TiMo2ReS8 in Pmm2, orthorhombic, +0.5% biaxial strain parallel to (010)
functional: LDA
calculated VBM–CBM gap: 0.00 eV

wurtzite CdSe in P63mc, -0.5% uniaxial strain along [0001]
functional: PET-OMat-S+D3(BJ) (machine-learned potential)
energy relative to the unstrained structure: 0.125 meV/atom
uniaxial stress (tension positive): -0.282 GPa

TaS<sub>2</sub> in No. 12
functional: PET-OMAD-S (machine-learned potential)
remark: doubtful: it includes the strain energy of another functional's geometry
E<sub>form</sub>: -1.11 eV/atom
expt.: TaS2 (hexagonal): formation enthalpy -354 kJ/mol (298 K)

ordered Si<sub>0.125</sub>Ge<sub>0.875</sub> in No. 38, +3.6% shear strain between [100] and [010]
functional: r²SCAN
calculated VBM–CBM gap: 0.21 eV

B2 TiZn in No. 221
functional: LDA
remark: without LO-TO splitting
highest optical phonon frequency at Γ: 239 cm-1

FeSi-type RhSn, +0.5% uniaxial strain along [110]
functional: GGA-PBEsol
energy relative to the unstrained structure: 0.184 meV/atom
uniaxial stress (tension positive): 0.649 GPa

Ti<sub>5</sub>V<sub>3</sub>Si<sub>8</sub> in No. 65
functional: LDA
remark: doubtful: it includes the strain energy of another functional's geometry
E<sub>form</sub>: -0.50 eV/atom

MnBr<sub>2</sub> in No. 12, +4.5% shear strain between [010] and [001]
functional: LDA (VWN)
net magnetic moment μ: 0.00 μB/atom